Calculations on a neutral Be vacancy (VBe) in Na₂BeB₂O₅ (C2/c) (in the beryllium-rich limit) with DFT-r2SCAN yield an energy of formation of 8.93 eV. With DFT-r2SCAN, we obtain for CaLa₄N₄ (I4/m) (remark: the magnetic order is undecided) a largest atomic magnetic moment of 0.05 μB, a μ_0M_s of 0.06 T and an absolute spin polarisation at the Fermi level of 4 %. With r2SCAN+U, we obtain for Ti₃O₅ (C2/m) a largest atomic magnetic moment of 0.59 μB, a μ_0M_s of 0.00 T and a FM stabilisation energy against the most favourable competing order of -65 meV per magnetic atom. With r2SCAN+rVV10, we obtain for a TiRh₃Zn₂(101̄0) slab (P3̄m1) an E_vac − EF of 4.39 eV. Calculations on BaBi₂O₄ (C2/m) with DFT-HSE06 yield a theoretical lowest direct bandgap of 3.92 eV. Calculations on the (110) surface of Cr2Si2O7 (C2/m) with DFT-r2SCAN yield an E_surf of 1.24 J m⁻². With DFT-HSE06, we obtain for Mn₂CrO₅ (P1̄) a theoretical lowest direct bandgap of 2.01 eV, a D_calc of 5.07 g/cc and a signed distance to the hull of all other phases (positive above) of 42 meV atom⁻¹. Calculations on a neutral Zr vacancy (VZr) in ZrCl₄ (Pca2₁) with r2SCAN+rVV10 yield a M_tot(with vacancy) − M_tot(pristine) of 0.00 μB. With DFT-HSE06, we obtain for Y₃IrO₆ (R3̄) a theoretical lowest direct bandgap of 3.92 eV, a theoretical energy gap including spin-orbit interaction of 3.74 eV, a D_calc of 6.75 g/cc and a signed distance to the hull of all other phases (positive above) of 40 meV atom⁻¹. With DFT-HSE06, we obtain for BaTiN₂ (P4/nmm) a theoretical lowest direct bandgap of 1.99 eV and a theoretical energy gap including spin-orbit interaction of 1.73 eV. With DFT-r2SCAN, we obtain for Mg₇NbBe₈Si₁₆P₃₂ (I4̄) a D_calc of 2.46 g/cc, a signed distance to the hull of all other phases (positive above) of 99 meV atom⁻¹ and a cohesive energy Ec of 4.02 eV per atom. Calculations on Li₄CaP₂ (R3̄m) with DFT-r2SCAN yield a theoretical E_gap of 1.48 eV. With DFT-r2SCAN, we obtain for Zr2O (P312) a formation energy per atom of -1.96 eV per atom. Calculations on Be15FeO16 (Cm) with DFT-HSE06 yield a theoretical E_gap of 3.88 eV. Calculations on Fe₃Pt₄Ga (Pmmm) with DFT-r2SCAN yield a magnetic moment of 1.35 μ_B/atom. Calculations on MgCd2O3 (Cmc21) with derived from HSE06, and from the study of self-trapping (r2SCAN, with the carrier's self-interaction removed), with any spin-orbit correction yield a theoretical band gap (including any spin-orbit correction) minus the self-trapped hole level depth of 1.75 eV. With DFT-r2SCAN, we obtain for RuTaO4 (I41md) a formation energy per atom of -2.22 eV per atom. Calculations on AgIn3Sb2Te2 (P-4m2) with DFT-r2SCAN yield a D_calc of 5.69 g/cc, a signed distance to the hull of all other phases (positive above) of 7 meV atom⁻¹ and a cohesive energy Ec of 2.77 eV per atom. With RPBE, we obtain for a Nb₂RuIr₃(131) slab (Cmmm) (slab: large) an adsorption energy of atomic oxygen at the GGA-RPBE level of -1.30 eV, an E_ads of OH (RPBE) of -0.84 eV and a RPBE adsorption energy difference ΔE_O − ΔE_OH of -0.46 eV. Calculations on Pt31IrS32 (Immm) with DFT-r2SCAN yield a D_calc of 10.11 g/cc, a signed distance to the hull of all other phases (positive above) of 14 meV atom⁻¹, a cohesive energy Ec of 4.87 eV per atom and a N(EF) of 0.00 per eV per atom. Calculations on ScAlCO (R-3m) with r2SCAN+rVV10 yield a theoretical lowest direct bandgap of 1.48 eV. With r2SCANh, we obtain for Ca₃₂Ti₇NbN₃₂ (P1) (remark: the magnetic order is undecided) a magnetic moment of 0.01 μ_B/atom. With r2SCAN+rVV10, we obtain for the (10-11) surface of LiCeZnAs2 (P3m1) (remark: may be polar) an E_surf of 0.69 J m⁻². With DD-r2SCANH with spin-orbit coupling, we obtain for PbTi₂O₆ (C2/m) a smallest vertical gap relative to the band gap Eg, both from DD-r2SCANH of 0.27 eV.